Calculated properties

formula; symmetry; case; functional; remark; result
monoclinic CaI₆K₂Mg; Pm; on the lattice of CaMgTl2I6; r2SCAN+rVV10; -; "mean nearest-neighbour distance 3.045 Å; average distance from the K site to its first coordination shell 3.630 Å"
tetragonal AuLa₂LiO₂Se₂; P-4m2; +2.4% biaxial strain in the (001) plane, other dimensions held; r²SCAN; -; "mean nearest-neighbour distance 2.554 Å; min. Li–1NN distance 2.691 Å; largest Li–ligand distance in the first coordination shell 2.986 Å"
tetragonal Cd₃SeSn₂Te₄; I4mm; on the lattice of Pb3Sn2SeTe4; r²SCAN; doubtful: a control may not isolate what it is meant to, or may not be quite as described; "mean nearest-neighbour distance 2.850 Å; mean bond length between the Cd site and its 6 nearest neighbours 3.107 Å"
tetragonal MoNbTaW; I4/mmm; -1.5% biaxial strain in the (001) plane, other dimensions held; r²SCAN; -; "mean nearest-neighbour distance 2.757 Å; min. W–1NN distance 2.763 Å; largest W–ligand distance in the first coordination shell 2.772 Å"
hexagonal CuW; P6₃/mmc; on the lattice of NbCu; r²SCAN; -; "mean nearest-neighbour distance 2.469 Å; mean bond length between the W site and its 6 nearest neighbours 2.595 Å"
CsInMo2O8; P-3m1; on the lattice of RbInMo2O8; HSE; -; "mean nearest-neighbour distance 1.889 Å; mean bond length between the Cs site and its 20 nearest neighbours 3.547 Å"
B2 FeSi; -; +3% biaxial strain in the (001) plane, other dimensions held; r²SCAN; -; "mean nearest-neighbour distance 2.409 Å; min. Si–1NN distance 2.409 Å; largest Si–ligand distance in the first coordination shell 2.409 Å"
rhombohedral CdMgSSe; R3m; -2.25% biaxial strain in the (0001) plane, other dimensions held; r²SCAN; -; "mean nearest-neighbour distance 2.489 Å; min. S–1NN distance 2.453 Å; largest S–ligand distance in the first coordination shell 2.516 Å"
monoclinic O₆Pb₂TiZr; Cm; -4.5% biaxial strain in the (010) plane, other dimensions held; HSE; -; "mean nearest-neighbour distance 1.979 Å; min. Ti–1NN distance 1.823 Å; largest Ti–ligand distance in the first coordination shell 1.852 Å"
zinc-blende SZn; -; +2% uniaxial strain along [001], other dimensions held; r²SCAN; -; "mean nearest-neighbour distance 2.349 Å; min. S–1NN distance 2.349 Å; largest S–ligand distance in the first coordination shell 2.349 Å"
orthorhombic AlBi₂Ga₅P₄; Pmm2; on the lattice of Ga5AlP4Sb2; r²SCAN; -; "mean nearest-neighbour distance 2.411 Å; mean bond length between the Bi site and its 4 nearest neighbours 2.625 Å"
orthorhombic Fe₃Ga; Immm; +2% uniaxial strain along [010], other dimensions held; r²SCAN; -; "mean nearest-neighbour distance 2.481 Å; min. Fe–1NN distance 2.457 Å; largest Fe–ligand distance in the first coordination shell 3.073 Å"
tetragonal MoNi; P4/nmm; on the lattice of TaNi; r²SCAN; -; "mean nearest-neighbour distance 2.613 Å; mean bond length between the Mo site and its 14 nearest neighbours 2.847 Å"
tetragonal Au₃InSb₂; I4/mmm; +1.8% shear strain between [100] and [001]; r²SCAN; -; "mean nearest-neighbour distance 2.782 Å; min. Au–1NN distance 2.741 Å; largest Au–ligand distance in the first coordination shell 3.014 Å"
Cu2Sb; Fm-3m; on the lattice of Rh2Sb; r²SCAN; -; "mean nearest-neighbour distance 2.596 Å; mean bond length between the Cu site and its 4 nearest neighbours 2.596 Å"
monoclinic As₂PSc₆Se₃; C2/m; +2.4% uniaxial strain along [100], other dimensions held; r²SCAN; -; "mean nearest-neighbour distance 2.702 Å; min. P–1NN distance 2.680 Å; largest P–ligand distance in the first coordination shell 2.715 Å"
orthorhombic Ba₆Cd₂In₃Na; Immm; +2% biaxial strain in the (010) plane, other dimensions held; r²SCAN; -; "mean nearest-neighbour distance 3.714 Å; min. Na–1NN distance 3.836 Å; largest Na–ligand distance in the first coordination shell 4.304 Å"
orthorhombic C₃Ca₄Ir₂NPt₂; Fmmm; on the lattice of Sr4Ir2Pt2C3N; r²SCAN; -; "mean nearest-neighbour distance 2.174 Å; mean bond length between the Ca site and its 4 nearest neighbours 2.770 Å"
tetragonal SbTaTi; I4/mmm; +3.6% shear strain between [001] and [110]; r²SCAN; -; "mean nearest-neighbour distance 2.815 Å; min. Ta–1NN distance 2.853 Å; largest Ta–ligand distance in the first coordination shell 3.037 Å"
orthorhombic CaO₃Sn; Cmcm; +2% uniaxial strain along [100], other dimensions held; r²SCAN; -; "mean nearest-neighbour distance 2.134 Å; min. Sn–1NN distance 2.051 Å; largest Sn–ligand distance in the first coordination shell 2.122 Å"
orthorhombic SSn₂Te; Pmn2₁; on the lattice of Ge2STe; r2SCAN+rVV10; -; "mean nearest-neighbour distance 2.725 Å; mean bond length between the Sn site and its 3 nearest neighbours 2.754 Å"
kesterite-type Cu₂Se₄SnZn; -; +1% biaxial strain in the (100) plane, other dimensions held; r²SCAN; -; "mean nearest-neighbour distance 2.457 Å; min. Sn–1NN distance 2.597 Å; largest Sn–ligand distance in the first coordination shell 2.597 Å"
Hf2Nb2Al3; P6/mmm; on the lattice of Hf2Zr2Al3; r²SCAN; -; "mean nearest-neighbour distance 2.784 Å; mean bond length between the Nb site and its 15 nearest neighbours 3.219 Å"
γ-InSe; R3m; +2.4% biaxial strain in the (0001) plane, other dimensions held; r2SCAN+D3(BJ); -; "mean nearest-neighbour distance 2.671 Å; min. In–1NN distance 2.671 Å; largest In–ligand distance in the first coordination shell 2.800 Å"
triclinic Ba₂Ga₂NbO₁₀Ta; P-1; +2.4% biaxial strain in the (001) plane, other dimensions held; r²SCAN; -; "mean nearest-neighbour distance 1.999 Å; min. Nb–1NN distance 1.963 Å; largest Nb–ligand distance in the first coordination shell 2.043 Å"
Nb4Mo; I4/m; +1% biaxial strain in the (001) plane, other dimensions held; r²SCAN; -; "mean nearest-neighbour distance 2.801 Å; min. Nb–1NN distance 2.801 Å; largest Nb–ligand distance in the first coordination shell 3.385 Å"
orthorhombic PdSn₄; Ccce; on the lattice of AuSn4; r²SCAN; -; "mean nearest-neighbour distance 2.826 Å; mean bond length between the Pd site and its 8 nearest neighbours 2.837 Å"
Pb3Zn2S3Te2; R3m; on the lattice of Pb3Cd2S3Te2; HSE; -; "mean nearest-neighbour distance 2.789 Å; mean bond length between the Zn site and its 6 nearest neighbours 2.890 Å"
SnHfSi2O8; Cmmm; on the lattice of SnGeSi2O8; r²SCAN; -; "mean nearest-neighbour distance 1.783 Å; mean bond length between the Hf site and its 6 nearest neighbours 1.998 Å"
rhombohedral F₃Pd; R-3c; +1.8% shear strain between [1-100] and [11-20]; r²SCAN; -; "mean nearest-neighbour distance 2.005 Å; min. Pd–1NN distance 2.002 Å; largest Pd–ligand distance in the first coordination shell 2.011 Å"
B2 MnPd; Pm-3m; +2% biaxial strain in the (110) plane, other dimensions held; r²SCAN; not the ground state; "mean nearest-neighbour distance 2.712 Å; min. Pd–1NN distance 2.712 Å; largest Pd–ligand distance in the first coordination shell 2.748 Å"
TiCu2Sn; I4/mmm; on the lattice of TiPd2Sn; GGA-PBEsol; -; "mean nearest-neighbour distance 2.778 Å; mean bond length between the Cu site and its 12 nearest neighbours 2.854 Å"